Simulation summary

r²SCAN run on ZrC in Fm3̄m, K on the Zr site finished: net Bader charge of potassium = 0.60 e, K magnetic moment = 0 Bohr magnetons, trace of the relaxation volume tensor = 8.8 Å^3, minimum K-C distance = 2.53 Å
r²SCAN run on K at an Ni site in a-Ni₅₀Ta₅₀, mean value over the sites sampled (remark: a learned potential made the glass) finished: QB(K) = 0.46 e, atomic volume of K from Bader analysis = 13.4 Å^3, μ(K) = 0 Bohr magnetons, first-neighbour distance of the K atom = 2.55 Å
r²SCAN run on Au in Fm3̄m, K substitutional finished: net Bader charge of potassium = 0.68 e, K magnetic moment = 0 Bohr magnetons, trace of the relaxation volume tensor = 11.5 Å^3, minimum K-Au distance = 3.02 Å
r²SCAN run on NbSi₂ in P6₂22, K diffusion by exchange with a vacancy, on the Si sublattice, in a pair with one Si vacancy finished: QTAIM charge of K in the ground-state configuration = 0.51 e, magnetic moment of K in the lowest-energy state = 0 Bohr magnetons, ground-state relaxation volume = 9.5 Å^3, shortest K-Nb distance in the lowest-energy state = 2.55 Å, shortest K-Si distance in the lowest-energy state = 2.82 Å
r²SCAN run on Ti2CN in I41/amd, K migration by the vacancy mechanism, an ordered alloy, on Ti's site, paired with a vacancy of Ti finished: QB(K, TS) from Bader charge analysis = 0.58 e, magnetic moment of K at the transition state = 0 Bohr magnetons, relaxation volume at the saddle point = 15.1 Å^3, minimum K-N distance at the transition state = 2.30 Å, minimum K-C distance at the transition state = 2.39 Å, minimum K-Ti distance at the transition state = 2.94 Å
r²SCAN run on TaC in Fm-3m, K migration by the vacancy mechanism, on Ta's site, paired with a vacancy of Ta finished: QB(K, TS) from Bader charge analysis = 0.58 e, magnetic moment of K at the transition state = 0 Bohr magnetons, relaxation volume at the saddle point = 15.2 Å^3, minimum K-C distance at the transition state = 2.36 Å